Simulation summary

Compound & Space group & Functional & Result \\
\hline
GaSrS3 & P-1 & r2SCAN meta-GGA & one-dimensional r.m.s. amplitude of vibration of strontium atoms at 298 K 0.131 Å; one-dimensional r.m.s. amplitude of vibration of gallium atoms at 298 K 0.111 Å; one-dimensional r.m.s. amplitude of vibration of sulfur atoms at 298 K 0.125 Å \\
Ca3Na2Br8 & C2/m & r2SCAN+rVV10 & one-dimensional r.m.s. amplitude of vibration of sodium atoms at 298 K 0.200 Å; one-dimensional r.m.s. amplitude of vibration of calcium atoms at 298 K 0.163 Å; one-dimensional r.m.s. amplitude of vibration of bromine atoms at 298 K 0.178 Å \\